Computed values

Formula  Space group  Case  Theory  Remark  Result
rhombohedral ordered Hg$_{0.4}$Zn$_{0.6}$S$_{0.4}$Te$_{0.6}$  R3m  +1% (10$\bar{1}$0) biaxial strain, out-of-plane dimension fixed  r²SCAN  -  mean nearest-neighbor separation 2.519 Å; d$_{min}$(Te–first shell) 2.640 Å; d$_{max}$ from Te to its first coordination shell 2.827 Å
orthorhombic ZrSi$_{2}$C$_{3}$  Imm2  -3.6% (100) biaxial strain, out-of-plane dimension fixed  HSE06  -  mean nearest-neighbor separation 1.875 Å; d$_{min}$(Zr–first shell) 2.110 Å; d$_{max}$ from Zr to its first coordination shell 2.154 Å
tetragonal MnLa$_{3}$Sb  P4mm  -  r²SCAN  doubtful  mean nearest-neighbor separation 2.665 Å
tetragonal TaZnN$_{2}$  I4$_{1}$/amd  using the MgTaN$_{2}$ cell parameters  r²SCAN  -  mean nearest-neighbor separation 2.144 Å; average distance from the Zn site to its 6 nearest neighbors 2.163 Å